Simulation summary

| formula | space group | system | measured | functional | remark | result |
|---|---|---|---|---|---|---|
| WSeTe | P-6m2, no. 187 | scandium at the tungsten position (Sc_W) (next to 6 Se), 1 in 8 | - | rev-vdW-DF2 | doubtful | net spin moment of the cell 0.493 μB; largest spin moment on one atom 0.104 μB |
| TiMn2B6 | R-3m, no. 166 | - | - | HSEsol | - | largest spin moment on one atom 3.265 μB |
| Rb3Cr2Cl9 | P63/mmc, no. 194 | rhenium at the chromium position (Re_Cr), 1 in 4 | - | r²SCAN | - | net spin moment of the cell 11 μB; largest spin moment on one atom 2.650 μB |
| Ga4SeS3 | P1, no. 1 | zinc at the gallium position (Zn_Ga) (site 2 of 4), 1 in 16 | - | MACE-MPA-0+D3(BJ) (machine-learned potential) | - | substitution energy 0.45 eV |
| Ge3Si3N8 | P-6, no. 174 | neutral silicon on the germanium site (Si_Ge), 28-atom cell | - | B3LYP | - | computed widest gap near the Fermi level 5.121 eV; computed gap between filled and empty levels 5.121 eV |
| GeSi3C3Sn | P3m1, no. 156 | indium at the germanium position (In_Ge), 1 in 4 | - | r²SCAN | - | density of states within about 0.4 eV of the Fermi level 0.191 states/eV per atom |
| Sn4SiGe3 | Pm, no. 6 | neutral germanium vacancy (V_Ge) (site 3 of 3), 32-atom cell | - | PBE | - | density of states within about 0.4 eV of the Fermi level 0.257 states/eV per atom |
| In3As2Sb | I-4m2, no. 119 | silicon at the antimony position (Si_Sb), 1 in 5 | - | HSE06 | - | net spin moment of the cell 1 μB; largest spin moment on one atom 0.058 μB |
| In3P2As | I-4m2 | neutral As vacancy, 30-atom cell | - | HSE06 | - | computed widest gap near the Fermi level 0.284 eV; computed gap between filled and empty levels 0.000 eV; net spin moment of the cell 1 μB; largest spin moment on one atom 0.055 μB |
| CdHfO3 | Cm, no. 8 | neutral oxygen vacancy (V_O) (site 3 of 6), 30-atom cell | - | HSEsol | doubtful | computed widest gap near the Fermi level 1.842 eV |
| Cu2O | Pn-3m, no. 224 | - | formation enthalpy = -166.7 kJ/mol (cubic, 298 K) | SevenNet-l3i5 (machine-learned potential) | - | energy of formation -0.42 eV per atom |
| rock-salt MnO | Fm-3m, no. 225 | - | a = 4.445 Å (NaCl type, defective or distorted structure), density = 5.37 g/cm³ (cubic, 298 K) | PBE | not the ground state | lattice constant a 4.444 Å; density 5.370 g/cm³; mean distance to the nearest neighbour 2.222 Å; shortest distance between two atoms 2.222 Å |
| Hf4Ti4C5 | C2/m, no. 12 | - | - | WC | doubtful: it includes the strain energy of another functional's geometry | energy of formation -0.78 eV per atom |
| Al4SbPAs2 | Pm | - | - | PBE+D3 | doubtful | hole mass (harmonic mean over directions) 0.363 m_e |
| Ga2Al3Sb5 | Cm, no. 8 | neutral antimony vacancy (V_Sb) (site 2 of 5), 30-atom cell | - | WC | - | computed gap between filled and empty levels 0.000 eV |
| Cd2SnS2Se | I4mm, no. 107 | aluminum at the tin position (Al_Sn), 1 in 5 | - | r²SCAN | doubtful: this method may have relaxed the cell to another structure than the given one | substitution energy -1.56 eV |